DFT results

Q: What does r2SCAN meta-GGA give for Sc<sub>2</sub>NbPd<sub>9</sub> [P4/mmm]?
A: The formation energy is -0.75 eV per atom.

Q: What does r2SCAN+U give for Ca<sub>4</sub>Mn<sub>2</sub>O<sub>7</sub> [Cmce]?
A: The quadrupole coupling size (Mn) is 21.1 MHz and the highest NQR line (Mn) is 5.73 MHz.

Task: estimate the r2SCAN with spin–orbit coupling result for C14H16N8O4Pt [P-1].
Answer: valence spin splitting 0.00 meV, valence spin splitting coefficient α 0.00 eV Å, conduction spin splitting 0.00 meV and conduction spin splitting coefficient α 0.00 eV Å

Q: What does r2SCAN meta-GGA give for Sr<sub>2</sub>Au<sub>6</sub>Sn [Fm-3m]?
A: The bulk modulus is 73 GPa.

Task: estimate the r2SCAN meta-GGA result for CoRh6Ga5 [Immm].
Answer: states at the Fermi level per eV per atom of its element (Co 3d) 0.30, states at the Fermi level per eV per atom of its element (Rh 4d) 0.22, states at the Fermi level per eV per atom of its element (Ga 4s) 0.012 and states at the Fermi level per eV per atom of its element (Ga 4p) 0.083

Task: estimate the r2SCAN+rVV10 result for K3Tm3US8 [R-3m].
Answer: electron density of states mass 8.4 m_e, effective density of conduction states at 300 K 6.1e+20 per cm³, distance to the next conduction band of its spin 0.12 eV, hole mass 24 m_e, hole density of states mass 11 m_e and effective density of valence states at 300 K 9.1e+20 per cm³

Task: estimate the r2SCAN+rVV10 shifted to the HSE06 gap result for NaCu<sub>2</sub>ThCl<sub>8</sub> [P-1].
Answer: refractive index at long wavelengths 2.02, electronic permittivity 4.08, refractive index at 589 nm 1.78, birefringence at long wavelengths 0.514, birefringence at 589 nm 0.228 and onset of direct absorption at 1 per μm 1.05 eV

Q: What does r2SCAN+rVV10 give for Ba<sub>2</sub>HfTe<sub>4</sub> [P2<sub>1</sub>/m]?
A: The elastic constant (C46) is -4.3 GPa.